Relaxed structures from a DFT study of these cases:
- an O vacancy with added F near the interface of Si4O5N2 on Si(001)
- an O vacancy near the interface of Si4O5N2 on Si(001)

They can include metastable forms and reference structures, such as a clean host or a free molecule. Learned potentials proposed many of the starting structures, and made any amorphous part.

A periodic cell (FH6N22O53Si154, charge -1), relaxed in r2SCAN:
236
Lattice="11.5491 0 0 0 11.5491 0 -0.5436 -0.5228 28.8671" pbc="T T T"
O 10.873 7.325 0.167
O 3.292 11.331 0.341
O 0.382 11.354 0.309
Si 10.287 11.423 0.506
Si 9.274 3.839 0.56
O 5.11 6.027 0.59
Si 4.548 7.545 0.648
Si 4.937 11.261 0.628
Si 2.166 3.555 0.67
Si 5.159 3.274 0.832
Si 9.435 7.466 1.012
Si 2.252 7.59 1.026
Si 1.832 11.354 1.13
Si 9.553 1.793 1.817
O 5.545 8.072 1.829
Si 5.452 5.235 2.027
Si 1.786 5.527 2.033
Si 9.545 9.589 1.974
Si 5.48 1.456 2.144
Si 1.828 1.825 2.247
Si 9.383 5.519 2.216
Si 5.532 9.663 2.279
Si 1.812 9.426 2.387
Si 7.581 1.717 3.267
Si 11.347 1.857 3.419
Si 7.387 5.594 3.4
Si 11.4 5.559 3.431
Si 7.61 9.65 3.393
Si 3.647 5.56 3.51
Si 11.336 9.456 3.521
Si 3.694 1.72 3.637
Si 3.69 9.566 3.737
Si 7.501 3.647 4.73
Si 7.504 7.599 4.695
Si 7.585 -0.07 4.821
Si 11.364 7.498 4.815
Si 11.37 11.446 4.788
Si 3.705 3.684 4.916
Si 11.385 3.702 4.862
Si 3.705 7.513 4.873
Si 3.649 11.442 5.055
Si 9.415 7.527 6.13
Si 9.486 -0.111 6.189
Si 1.756 3.678 6.24
Si 5.653 3.666 6.214
Si 9.422 3.697 6.159
Si 1.747 7.532 6.19
Si 5.651 7.55 6.179
Si 5.666 11.42 6.223
Si 1.679 11.43 6.258
Si 5.666 5.621 7.547
Si 9.437 5.625 7.532
Si 1.732 9.472 7.542
Si 5.638 9.473 7.549
Si 9.464 9.473 7.501
Si 1.747 1.775 7.617
Si 5.643 1.76 7.592
Si 9.474 1.787 7.563
Si 1.764 5.624 7.578
Si 3.706 1.745 8.929
Si 7.56 1.75 8.931
Si 3.721 5.627 8.914
Si 7.555 5.625 8.937
Si 11.373 5.627 8.92
Si 3.678 9.491 8.877
Si 7.565 9.485 8.9
Si 11.376 9.48 8.899
Si -0.165 1.772 8.954
Si -0.148 -0.168 10.309
Si 3.704 -0.176 10.298
Si 7.56 -0.166 10.31
Si -0.148 3.69 10.285
Si 3.719 3.674 10.263
Si 7.555 3.673 10.255
Si -0.148 7.582 10.265
Si 3.694 7.587 10.257
Si 7.569 7.578 10.263
Si 9.462 3.632 11.602
Si 1.798 3.652 11.626
Si 5.647 3.683 11.617
Si 1.774 7.552 11.646
Si 9.492 7.596 11.622
Si 5.633 7.658 11.597
Si 1.794 -0.184 11.681
Si 5.625 -0.163 11.676
Si 9.484 -0.164 11.681
Si 9.517 5.597 12.826
Si 5.621 5.694 12.828
Si 1.779 1.745 13.045
Si 5.632 1.77 13.02
Si 9.478 1.756 13.049
Si 1.787 5.58 12.952
Si 1.833 9.449 13.076
Si 5.681 9.507 13.114
Si 9.477 9.482 13.07
Si 7.582 5.774 14.064
Si -0.189 5.402 14.236
Si 3.764 5.679 14.242
Si -0.151 1.687 14.428
Si 3.721 1.811 14.399
Si 7.542 1.75 14.412
Si -0.13 9.389 14.391
Si 3.764 9.456 14.497
Si 7.613 9.586 14.55
Si 7.441 3.887 15.352
Si -0.111 7.322 15.505
Si 3.683 3.825 15.668
Si 7.666 7.507 15.659
Si -0.181 -0.265 15.791
Si 3.775 -0.099 15.775
Si -0.213 3.583 15.835
Si 3.826 7.461 15.809
Si 7.644 -0.022 16.06
Si 5.666 4.445 16.786
Si 1.762 6.927 16.824
Si 1.773 0.166 16.946
H 1.735 1.661 16.902
Si 9.168 3.868 16.864
Si 5.847 6.791 16.932
Si 9.621 7.003 16.934
Si 1.792 4.368 16.997
Si 5.59 -0.028 17.306
Si 9.683 -0.078 17.478
N 9.552 5.369 17.595
O 8.319 2.757 17.816
O 1.464 8.114 17.93
O 5.356 10.121 18.184
O 6.045 3.956 18.341
N 5.646 1.354 18.422
O 2.209 3.567 18.372
O 9.479 10.188 18.444
O 10.195 1.084 18.538
O 6.319 6.952 18.494
N 9.943 7.614 18.519
Si 6.902 2.602 18.621
Si 10.027 5.978 19.2
Si 1.822 -0.027 19.272
Si 1.728 8.48 19.486
O 3.361 8.713 19.51
Si 9.429 8.917 19.456
Si 4.4 9.951 19.519
N 3.538 -0.086 19.575
Si 4.505 1.341 19.776
N 1.008 1.468 19.833
Si 1.871 3.005 19.872
Si 7.198 7.022 19.867
N 1.112 10.063 19.936
Si 10.84 1.326 20.03
N 7.818 8.648 19.99
O 7.367 2.317 20.132
N 8.544 5.926 20.143
O 1.093 7.256 20.304
N 3.418 2.529 20.545
O 0.942 4.169 20.495
O 7.512 -0.314 20.798
O 10.347 9.082 20.826
O 5.393 9.682 20.768
O 10.084 2.49 20.878
Si 0.44 5.762 20.877
H 6.181 6.805 20.901
O 10.615 0.035 20.968
Si 6.998 9.714 21.034
Si 7.001 1.169 21.244
Si -0.087 10.224 21.165
N 5.314 1.169 21.337
Si 8.971 5.624 21.766
Si 3.811 1.627 22.049
F 1.664 5.812 22.017
H 2.832 0.536 22.077
N 10.668 5.858 22.084
Si 9.208 2.656 22.258
O 8.558 4.128 22.253
O 7.959 1.62 22.465
O 8.01 6.629 22.617
O 7.277 9.237 22.575
O 0.615 10.358 22.636
Si 7.172 7.8 23.32
O 5.577 7.44 23.382
O 3.901 2.052 23.629
O 10.138 2.431 23.556
H 1.488 5.403 23.706
Si 10.902 6.159 23.757
O 10.686 7.768 24.052
Si 1.002 10.872 24.147
O 2.498 -0.07 24.395
H 7.026 4.398 24.36
N 0.774 5.478 24.426
O 3.165 8.081 24.373
O 9.612 5.528 24.54
O 0.019 0.523 24.59
Si 4.654 7.522 24.703
Si 3.549 1.064 24.909
Si 10.48 1.662 24.925
N 7.773 7.759 24.934
N 0.835 9.47 25.122
N 7.062 4.959 25.2
Si 8.331 6.101 25.339
Si 10.853 8.75 25.326
O 4.892 0.316 25.431
O 4.555 6.041 25.4
O 9.748 9.919 25.454
O 9.202 0.935 25.62
Si 2.147 8.499 25.586
N 5.328 8.646 25.827
O 11.032 2.76 25.969
Si 1.297 5.574 26.037
Si 7.011 8.851 26.04
N 7.24 10.575 26.032
O 2.993 1.981 26.126
Si 5.687 5.161 26.19
O 1.82 7.088 26.323
Si 8.872 11.031 26.251
O 2.437 4.504 26.482
Si 5.907 -0.051 26.656
O 10.85 7.896 26.701
O 2.911 9.421 26.668
N 5.058 3.686 26.817
Si 3.364 3.299 27.03
N 8.806 6.177 26.974
N -0.054 5.249 27.058
Si 4.407 9.135 27.174
O 6.48 1.32 27.315
Si -0.432 3.597 27.34
O 6.238 6.056 27.444
Si 10.403 6.515 27.432
O 7.396 8.408 27.568
O 9.196 11.019 27.85
Si 6.041 2.765 27.941
N 5.069 10.568 27.883
Si 7.569 6.824 27.968
O 0.661 2.83 28.245
O 9.804 3.524 28.247
O 4.334 7.925 28.232
O 7.365 3.477 28.54
H 1.162 7.319 28.554
N 3.153 2.966 28.743

A periodic cell (FH6N22O53Si154, charge +1), relaxed in r2SCAN:
236
Lattice="11.5491 0 0 0 11.5491 0 -0.5436 -0.5228 28.8671" pbc="T T T"
O 10.908 7.297 0.17
O 3.301 11.326 0.323
O 0.394 11.354 0.297
Si 10.301 11.423 0.502
Si 9.29 3.845 0.568
O 5.15 6.026 0.589
Si 4.943 11.257 0.63
Si 2.186 3.558 0.66
Si 4.571 7.536 0.654
Si 5.185 3.284 0.829
Si 9.464 7.452 1.015
Si 2.271 7.587 1.013
Si 1.844 11.352 1.12
Si 9.557 1.792 1.811
O 5.557 8.074 1.835
Si 5.468 5.238 2.036
Si 1.789 5.527 2.023
Si 9.549 9.586 1.963
Si 5.482 1.46 2.138
Si 1.834 1.826 2.235
Si 9.378 5.515 2.23
Si 5.533 9.665 2.287
Si 1.815 9.423 2.375
Si 7.581 1.722 3.263
Si 11.349 1.86 3.412
Si 7.387 5.603 3.416
Si 11.402 5.559 3.429
Si 7.614 9.654 3.391
Si 3.646 5.561 3.504
Si 11.337 9.456 3.513
Si 3.693 1.724 3.632
Si 3.686 9.566 3.736
Si 7.495 3.649 4.734
Si 7.497 7.609 4.702
Si 7.581 -0.065 4.819
Si 11.353 7.499 4.812
Si 11.361 11.448 4.783
Si 3.697 3.687 4.914
Si 11.377 3.703 4.86
Si 3.696 7.513 4.871
Si 3.639 11.446 5.05
Si 9.405 7.532 6.135
Si 9.476 -0.106 6.192
Si 1.745 3.683 6.236
Si 5.642 3.672 6.214
Si 9.413 3.7 6.162
Si 1.734 7.534 6.185
Si 5.639 7.555 6.181
Si 5.656 11.426 6.22
Si 1.666 -0.114 6.253
Si 5.648 5.627 7.549
Si 9.418 5.63 7.539
Si 1.708 9.475 7.533
Si 5.617 9.481 7.548
Si 9.444 9.478 7.508
Si 1.725 1.781 7.612
Si 5.626 1.767 7.592
Si 9.454 1.793 7.57
Si 1.745 5.629 7.576
Si 3.682 1.754 8.921
Si 7.536 1.76 8.942
Si 3.699 5.634 8.912
Si 7.533 5.631 8.946
Si 11.354 5.632 8.922
Si 3.65 9.496 8.867
Si 7.537 9.49 8.906
Si 11.357 9.485 8.9
Si 11.365 1.78 8.957
Si -0.173 -0.161 10.308
Si 3.665 -0.169 10.281
Si 7.526 -0.16 10.316
Si -0.173 3.698 10.291
Si 3.688 3.679 10.259
Si 7.522 3.684 10.274
Si -0.172 7.587 10.269
Si 3.663 7.597 10.25
Si 7.532 7.583 10.277
Si 9.439 3.646 11.614
Si 1.774 3.66 11.632
Si 5.6 3.688 11.63
Si 1.751 7.562 11.65
Si 9.464 7.61 11.623
Si 5.585 7.661 11.608
Si 1.768 -0.17 11.68
Si 5.57 -0.162 11.662
Si 9.457 -0.155 11.678
Si 9.481 5.618 12.835
Si 5.54 5.699 12.85
Si 5.567 1.758 13.014
Si 9.442 1.761 13.05
Si 1.761 5.589 12.958
Si 1.752 1.755 13.052
Si 1.81 9.465 13.073
Si 5.622 9.521 13.113
Si 9.451 9.495 13.072
Si 7.522 5.777 14.043
Si -0.212 5.441 14.239
Si 3.696 5.675 14.312
Si -0.182 1.701 14.427
Si 7.483 1.724 14.381
Si 3.678 1.81 14.432
Si -0.146 9.431 14.39
Si 3.717 9.465 14.524
Si 7.564 9.621 14.519
Si 7.328 3.861 15.286
Si -0.086 7.372 15.514
Si 7.549 7.544 15.603
Si 3.624 3.802 15.746
Si -0.186 -0.235 15.811
Si 3.739 -0.099 15.818
Si -0.256 3.606 15.813
Si 3.749 7.483 15.873
Si 7.62 -0.016 16.058
Si 9.077 3.83 16.732
Si 5.628 4.448 16.807
Si 9.536 7.092 16.753
Si 1.708 6.873 16.923
Si 1.748 0.179 17.021
Si 1.707 4.364 17.04
Si 5.787 6.8 16.952
H 1.734 1.679 17.056
Si 5.581 -0.038 17.313
N 9.335 5.407 17.417
Si 9.673 -0.046 17.473
O 8.313 2.764 17.792
O 5.365 10.117 18.224
O 1.35 7.789 18.261
N 5.649 1.35 18.435
O 6.053 3.962 18.357
N 9.771 7.624 18.441
O 10.23 1.108 18.539
O 6.273 6.972 18.525
O 9.471 10.221 18.463
Si 6.904 2.6 18.611
O 1.922 3.742 18.563
Si 9.539 6.039 18.928
Si 1.839 -0.052 19.353
Si 9.373 8.947 19.445
F 11.097 5.474 19.517
N 3.553 -0.098 19.624
O 3.406 8.672 19.559
Si 4.424 9.948 19.558
Si 1.802 8.394 19.679
Si 4.536 1.328 19.795
Si 7.082 7.079 19.918
Si 10.853 1.32 20.038
N 1.032 1.487 19.953
Si 1.914 3.022 20.015
N 7.788 8.659 20.04
O 7.407 2.322 20.117
N 1.17 9.991 20.052
N 8.438 5.9 20.158
N 3.473 2.537 20.568
O 1.34 7.104 20.697
O 7.545 -0.3 20.804
O 10.366 9.026 20.777
O 5.399 9.698 20.824
O 10.591 -0.002 20.922
O 10.144 2.517 20.889
O 1.276 4.299 20.959
Si 0.504 5.731 20.976
H 6.096 6.84 20.968
Si 7.002 9.752 21.09
Si 7.041 1.188 21.24
Si -0.109 10.202 21.194
N 5.36 1.172 21.347
Si 8.975 5.644 21.774
N 10.725 5.88 22.039
H 2.887 0.537 22.084
Si 3.872 1.621 22.082
O 8.613 4.149 22.238
Si 9.251 2.665 22.269
O 8.001 1.642 22.459
O 8.077 6.723 22.554
O 7.308 9.289 22.622
O 0.546 10.378 22.671
Si 7.212 7.839 23.344
O 5.63 7.442 23.374
O 3.942 2.059 23.648
O 10.187 2.461 23.557
Si 10.935 6.173 23.756
H 0.985 4.523 23.889
O 10.808 7.754 24.082
Si 1.01 10.905 24.168
N 0.837 5.439 24.299
O 3.222 8.114 24.33
O 2.518 -0.057 24.365
H 7.064 4.37 24.359
O 9.602 5.544 24.439
O 0.055 0.571 24.617
Si 4.696 7.528 24.698
Si 3.58 1.051 24.923
Si 10.489 1.682 24.946
N 7.827 7.762 24.935
N 0.871 9.502 25.129
N 7.086 4.967 25.173
Si 8.357 6.096 25.338
O 4.915 0.285 25.421
O 4.582 6.044 25.38
Si 10.901 8.775 25.36
O 9.782 9.932 25.427
Si 2.191 8.518 25.538
O 9.207 0.939 25.597
N 5.37 8.634 25.828
O 11.011 2.81 25.965
Si 1.335 5.551 25.968
N 7.267 10.568 26.028
O 3.018 1.961 26.134
Si 7.05 8.848 26.053
Si 5.711 5.157 26.177
O 1.782 7.084 26.173
Si 8.895 11.033 26.246
O 2.461 4.473 26.391
Si 5.926 -0.066 26.662
O 10.871 7.926 26.727
O 2.948 9.382 26.66
N 5.083 3.683 26.798
Si 3.391 3.294 27.021
N -0.006 5.264 27.013
N 8.862 6.166 26.951
Si 4.444 9.113 27.182
O 6.486 1.314 27.302
Si -0.403 3.622 27.355
O 6.285 6.052 27.416
Si 10.451 6.521 27.436
O 7.449 8.393 27.565
O 9.228 11.026 27.833
Si 6.068 2.764 27.936
N 5.092 10.551 27.883
Si 7.617 6.805 27.963
O 0.712 2.835 28.203
O 4.368 7.893 28.221
O 9.869 3.591 28.305
O 7.417 3.465 28.485
H 1.213 7.305 28.521
N 3.179 2.991 28.732

A periodic cell (FH6N22O53Si154, net moment 1 μB), relaxed in r2SCAN:
236
Lattice="11.5491 0 0 0 11.5491 0 -0.5436 -0.5228 28.8671" pbc="T T T"
O 10.878 7.335 0.186
O 0.382 11.348 0.304
O 3.294 11.323 0.326
Si 10.288 11.421 0.508
Si 9.277 3.834 0.579
O 5.123 6.019 0.585
Si 4.555 7.534 0.643
Si 4.938 11.251 0.623
Si 2.18 3.541 0.664
Si 5.181 3.266 0.837
Si 9.433 7.462 1.026
Si 2.258 7.584 1.023
Si 1.835 11.346 1.121
Si 9.548 1.786 1.823
O 5.548 8.067 1.824
Si 5.456 5.231 2.028
Si 1.784 5.517 2.021
Si 9.535 9.59 1.974
Si 5.481 1.444 2.144
Si 1.827 1.816 2.241
Si 9.373 5.515 2.228
Si 5.526 9.657 2.277
Si 1.808 9.419 2.381
Si 7.576 1.711 3.27
Si 11.344 1.853 3.416
Si 7.379 5.596 3.408
Si 11.398 5.555 3.426
Si 7.601 9.651 3.393
Si 3.641 5.554 3.502
Si 11.33 9.453 3.514
Si 3.69 1.715 3.633
Si 3.683 9.561 3.733
Si 7.49 3.644 4.73
Si 7.492 7.601 4.696
Si 7.574 -0.072 4.823
Si 11.353 7.494 4.808
Si 11.36 11.443 4.783
Si 3.695 3.68 4.91
Si 11.375 3.699 4.857
Si 3.694 7.507 4.867
Si 3.638 11.438 5.05
Si 9.403 7.526 6.125
Si 9.475 -0.113 6.186
Si 1.744 3.677 6.233
Si 5.64 3.665 6.21
Si 9.411 3.695 6.154
Si 1.734 7.529 6.181
Si 5.637 7.549 6.175
Si 5.652 11.42 6.22
Si 1.665 11.429 6.251
Si 5.649 5.62 7.542
Si 9.42 5.624 7.528
Si 1.712 9.469 7.53
Si 5.619 9.473 7.543
Si 9.447 9.472 7.497
Si 1.728 1.775 7.609
Si 5.625 1.761 7.586
Si 9.457 1.787 7.559
Si 1.747 5.623 7.57
Si 3.685 1.747 8.918
Si 7.541 1.752 8.927
Si 11.366 1.774 8.949
Si 3.702 5.628 8.906
Si 7.537 5.625 8.933
Si 11.355 5.627 8.914
Si 3.654 9.49 8.864
Si 7.544 9.485 8.893
Si 11.358 9.479 8.892
Si 3.67 7.59 10.243
Si -0.17 -0.168 10.3
Si 3.673 -0.176 10.279
Si 7.534 -0.166 10.301
Si -0.17 3.692 10.28
Si 3.695 3.674 10.253
Si 7.531 3.674 10.252
Si -0.169 7.582 10.258
Si 7.543 7.579 10.258
Si 9.439 3.636 11.598
Si 1.777 3.654 11.619
Si 5.618 3.683 11.612
Si 1.753 7.556 11.636
Si 9.468 7.601 11.612
Si 5.602 7.661 11.587
Si 1.771 -0.179 11.671
Si 5.587 -0.165 11.653
Si 9.46 -0.161 11.668
Si 9.487 5.605 12.817
Si 5.579 5.699 12.82
Si 1.767 5.584 12.941
Si 1.754 1.748 13.039
Si 5.587 1.758 13.001
Si 9.449 1.755 13.038
Si 1.812 9.455 13.063
Si 5.642 9.514 13.098
Si 9.452 9.488 13.059
Si 7.544 5.779 14.046
Si -0.211 5.415 14.217
Si 3.731 5.681 14.253
Si -0.178 1.691 14.418
Si 7.498 1.726 14.38
Si 3.69 1.811 14.402
Si -0.15 9.407 14.375
Si 3.734 9.461 14.497
Si 7.576 9.605 14.522
Si 7.354 3.864 15.288
Si -0.117 7.341 15.483
Si 7.589 7.533 15.625
Si 3.643 3.823 15.68
Si -0.192 -0.256 15.788
Si 3.75 -0.098 15.783
Si -0.25 3.596 15.808
Si 3.788 7.47 15.819
Si 7.622 -0.024 16.052
Si 9.092 3.836 16.757
Si 5.633 4.449 16.784
Si 1.725 6.919 16.838
Si 9.562 7.05 16.826
H 1.719 1.667 16.948
Si 5.809 6.797 16.948
Si 1.753 0.171 16.967
Si 1.739 4.376 16.992
Si 5.574 -0.032 17.3
Si 9.673 -0.08 17.464
N 9.36 5.389 17.455
O 8.3 2.747 17.774
O 1.416 8.051 18.005
O 5.349 10.121 18.195
O 6.04 3.957 18.333
N 5.635 1.353 18.418
O 2.108 3.617 18.408
O 9.494 10.177 18.434
O 10.195 1.081 18.529
O 6.284 6.96 18.519
N 9.854 7.586 18.473
Si 6.893 2.599 18.598
Si 9.747 5.947 19.025
Si 1.825 -0.029 19.296
Si 9.412 8.911 19.443
Si 1.753 8.462 19.524
O 3.377 8.699 19.532
Si 4.408 9.957 19.535
N 3.538 -0.085 19.594
Si 4.512 1.344 19.777
N 1.008 1.488 19.869
Si 1.885 3.02 19.902
Si 7.136 7.061 19.899
Si 10.836 1.317 20.02
N 7.808 8.662 20.009
N 1.133 10.039 19.977
O 7.384 2.326 20.105
N 8.475 5.916 20.155
O 1.166 7.17 20.358
N 3.429 2.543 20.548
O 1.072 4.277 20.616
O 7.529 -0.292 20.819
O 10.366 9.046 20.794
O 5.401 9.7 20.787
O 10.6 0.014 20.939
O 10.114 2.497 20.87
H 6.142 6.852 20.953
Si 7.005 9.743 21.061
Si 7.018 1.201 21.238
Si 0.787 5.795 21.189
Si -0.098 10.214 21.175
N 5.331 1.19 21.332
Si 9.069 5.665 21.747
H 2.852 0.544 22.072
Si 3.832 1.633 22.058
N 10.818 5.892 22.065
O 8.683 4.178 22.247
F 2.004 5.896 22.231
Si 9.254 2.672 22.26
O 7.967 1.685 22.454
O 8.142 6.711 22.577
O 7.296 9.261 22.595
O 0.582 10.368 22.651
Si 7.231 7.812 23.326
O 5.642 7.413 23.379
O 10.181 2.412 23.547
O 3.921 2.056 23.633
H 1.544 5.335 23.816
Si 10.941 6.164 23.795
O 10.73 7.765 24.068
Si 1.014 10.878 24.161
O 2.516 -0.069 24.376
H 7.065 4.373 24.364
O 3.204 8.063 24.357
N 0.781 5.439 24.471
O 9.626 5.525 24.504
O 0.048 0.531 24.631
Si 4.696 7.503 24.694
Si 3.567 1.059 24.913
Si 10.492 1.663 24.94
N 7.82 7.753 24.937
N 0.867 9.464 25.119
N 7.091 4.952 25.192
Si 8.359 6.09 25.347
Si 10.884 8.755 25.348
O 4.907 0.306 25.429
O 4.583 6.018 25.379
O 9.778 9.92 25.459
O 9.206 0.928 25.604
Si 2.186 8.494 25.571
N 5.361 8.623 25.822
O 11.001 2.784 25.978
Si 7.041 8.84 26.043
N 7.258 10.563 26.026
O 3.006 1.978 26.123
Si 1.318 5.569 26.084
Si 5.711 5.143 26.184
O 1.844 7.088 26.311
Si 8.886 11.029 26.252
O 2.466 4.503 26.496
O 2.95 9.418 26.645
Si 5.923 -0.064 26.657
O 10.875 7.892 26.714
N 5.081 3.67 26.812
Si 3.387 3.288 27.038
N 8.837 6.164 26.975
N -0.03 5.251 27.096
Si 4.437 9.117 27.17
O 6.496 1.306 27.312
Si -0.419 3.594 27.363
O 6.261 6.046 27.429
Si 10.424 6.517 27.458
O 7.426 8.394 27.566
O 9.203 11.026 27.847
Si 6.063 2.753 27.943
N 5.09 10.551 27.881
Si 7.589 6.809 27.97
O 0.697 2.809 28.219
O 4.345 7.903 28.218
O 9.845 3.535 28.304
O 7.395 3.467 28.515
H 1.174 7.319 28.548
N 3.175 2.954 28.746

A periodic cell (FH6N22O53Si154, net moment 1 μB), relaxed in r2SCAN:
236
Lattice="11.5491 0 0 0 11.5491 0 -0.5436 -0.5228 28.8671" pbc="T T T"
O 10.889 7.32 0.179
O 3.296 11.325 0.334
O 0.385 11.351 0.309
Si 10.29 11.426 0.515
Si 9.286 3.841 0.576
O 5.125 6.024 0.59
Si 4.939 11.255 0.633
Si 2.187 3.549 0.666
Si 4.554 7.539 0.65
Si 5.184 3.275 0.837
Si 9.446 7.46 1.023
Si 2.258 7.589 1.03
Si 1.837 11.35 1.128
Si 9.552 1.792 1.825
O 5.546 8.071 1.832
Si 5.458 5.236 2.033
Si 1.786 5.521 2.027
Si 9.541 9.589 1.976
Si 5.482 1.453 2.147
Si 1.83 1.822 2.244
Si 9.375 5.517 2.23
Si 5.527 9.661 2.287
Si 1.81 9.424 2.39
Si 7.578 1.717 3.273
Si 11.347 1.858 3.421
Si 7.381 5.6 3.412
Si 11.398 5.556 3.431
Si 7.605 9.651 3.397
Si 3.643 5.558 3.508
Si 11.331 9.456 3.522
Si 3.692 1.72 3.638
Si 3.685 9.564 3.743
Si 7.49 3.648 4.735
Si 7.493 7.604 4.703
Si 7.576 -0.069 4.826
Si 11.351 7.496 4.814
Si 11.358 11.447 4.789
Si 3.695 3.684 4.917
Si 11.374 3.702 4.864
Si 3.694 7.51 4.875
Si 3.638 11.444 5.057
Si 9.403 7.527 6.134
Si 9.473 -0.11 6.195
Si 1.743 3.68 6.238
Si 5.64 3.669 6.216
Si 9.41 3.698 6.163
Si 1.732 7.53 6.186
Si 5.637 7.551 6.183
Si 5.654 11.423 6.226
Si 1.664 11.432 6.257
Si 9.418 5.626 7.538
Si 1.707 9.47 7.534
Si 9.444 9.473 7.507
Si 1.724 1.779 7.614
Si 5.624 1.764 7.594
Si 9.453 1.79 7.569
Si 1.744 5.625 7.577
Si 5.647 5.623 7.551
Si 5.616 9.476 7.55
Si 3.68 1.751 8.921
Si 7.537 1.756 8.94
Si 3.698 5.629 8.913
Si 7.534 5.627 8.945
Si 11.354 5.628 8.922
Si 3.648 9.491 8.867
Si 7.539 9.486 8.904
Si 11.357 9.48 8.901
Si 11.364 1.777 8.957
Si 3.664 7.592 10.249
Si -0.172 -0.166 10.307
Si 3.661 -0.173 10.279
Si 7.527 -0.164 10.313
Si -0.172 3.694 10.291
Si 3.69 3.675 10.259
Si 7.525 3.678 10.269
Si -0.171 7.583 10.268
Si 7.536 7.579 10.272
Si 9.438 3.641 11.611
Si 1.775 3.655 11.63
Si 5.607 3.683 11.625
Si 1.752 7.556 11.647
Si 9.465 7.603 11.622
Si 5.59 7.658 11.6
Si 1.766 -0.175 11.682
Si 5.569 -0.166 11.652
Si 9.459 -0.16 11.676
Si 9.482 5.61 12.834
Si 5.555 5.697 12.839
Si 5.57 1.751 13.004
Si 9.449 1.757 13.046
Si 1.764 5.584 12.954
Si 1.75 1.752 13.053
Si 1.81 9.457 13.073
Si 5.624 9.518 13.101
Si 9.452 9.489 13.067
Si 7.527 5.779 14.049
Si -0.21 5.428 14.233
Si 3.711 5.673 14.291
Si -0.181 1.701 14.434
Si 7.486 1.712 14.369
Si 3.683 1.809 14.423
Si -0.148 9.413 14.388
Si 3.725 9.456 14.515
Si 7.562 9.619 14.509
Si 7.324 3.846 15.266
Si -0.112 7.351 15.508
Si 7.549 7.554 15.606
Si 3.627 3.809 15.726
Si -0.175 -0.247 15.8
Si 3.752 -0.103 15.801
Si -0.257 3.609 15.824
Si 3.758 7.468 15.856
Si 7.637 -0.023 16.049
Si 9.063 3.839 16.721
Si 5.634 4.441 16.796
Si 9.516 7.075 16.778
Si 1.705 6.889 16.897
Si 1.763 0.166 17.002
H 1.738 1.663 17.005
Si 1.721 4.367 17.044
Si 5.795 6.794 16.955
Si 5.598 -0.041 17.296
N 9.245 5.415 17.388
Si 9.694 -0.076 17.474
O 8.316 2.747 17.769
O 1.381 7.921 18.143
O 5.394 10.108 18.19
O 6.059 3.947 18.34
N 5.666 1.339 18.419
N 9.82 7.573 18.446
O 9.509 10.172 18.435
O 10.232 1.079 18.539
O 2.022 3.668 18.504
O 6.281 6.963 18.522
Si 6.916 2.589 18.6
Si 9.616 5.955 18.934
Si 1.859 -0.056 19.333
F 10.963 5.236 19.426
Si 9.421 8.899 19.434
O 3.431 8.674 19.509
Si 4.45 9.938 19.526
N 3.578 -0.11 19.591
Si 1.816 8.409 19.617
Si 4.555 1.312 19.783
N 1.05 1.464 19.919
Si 7.125 7.058 19.906
Si 10.874 1.301 20.035
Si 1.93 3.006 19.988
N 7.824 8.645 20.018
N 1.194 10.003 20.027
O 7.417 2.309 20.103
N 8.457 5.896 20.145
N 3.49 2.506 20.554
O 1.349 7.142 20.564
O 7.574 -0.312 20.808
O 10.397 9.015 20.77
O 5.43 9.69 20.789
O 10.62 -0.018 20.926
O 10.152 2.481 20.886
O 1.277 4.231 20.886
H 6.13 6.853 20.958
Si 7.032 9.733 21.066
Si 7.061 1.177 21.234
Si -0.077 10.186 21.18
N 5.379 1.149 21.338
Si 0.859 5.766 21.386
Si 9.044 5.646 21.748
H 2.91 0.502 22.078
Si 3.883 1.598 22.064
N 10.768 5.894 22.067
O 8.664 4.152 22.233
Si 9.275 2.661 22.262
O 8.007 1.652 22.454
O 8.102 6.681 22.575
O 7.317 9.255 22.602
O 0.575 10.354 22.666
Si 7.225 7.806 23.33
O 5.632 7.428 23.38
O 3.949 2.037 23.635
O 10.192 2.425 23.56
H 1.564 5.505 23.729
Si 10.922 6.194 23.776
O 10.695 7.792 24.057
Si 1.013 10.873 24.168
O 2.514 -0.07 24.379
H 7.072 4.364 24.371
N 0.813 5.516 24.421
O 3.202 8.065 24.362
O 9.638 5.529 24.52
O 0.045 0.525 24.636
Si 4.697 7.511 24.702
Si 3.573 1.051 24.916
Si 10.496 1.662 24.946
N 7.816 7.748 24.939
N 0.866 9.461 25.128
N 7.095 4.949 25.194
Si 10.879 8.761 25.348
O 4.907 0.291 25.436
O 4.589 6.023 25.38
Si 8.361 6.088 25.351
O 9.777 9.927 25.473
O 9.206 0.935 25.611
Si 2.188 8.498 25.582
N 5.362 8.628 25.83
O 11.014 2.779 25.982
Si 7.044 8.842 26.047
N 7.26 10.565 26.033
O 3.014 1.975 26.122
Si 1.334 5.58 26.054
Si 5.715 5.146 26.186
O 1.865 7.089 26.325
Si 8.886 11.036 26.262
O 2.467 4.497 26.466
O 2.954 9.426 26.65
Si 5.924 -0.066 26.665
O 10.881 7.888 26.707
N 5.084 3.674 26.811
Si 3.389 3.291 27.031
N 8.84 6.163 26.977
N -0.022 5.252 27.057
Si 4.439 9.122 27.179
O 6.494 1.309 27.314
Si -0.407 3.601 27.359
O 6.266 6.049 27.431
Si 10.431 6.512 27.448
O 7.432 8.395 27.568
Si 6.067 2.757 27.943
N 5.093 10.553 27.892
O 9.201 11.037 27.857
Si 7.595 6.81 27.973
O 0.705 2.82 28.221
O 4.346 7.907 28.225
O 9.86 3.559 28.308
O 7.407 3.466 28.506
H 1.169 7.325 28.557
N 3.179 2.966 28.743
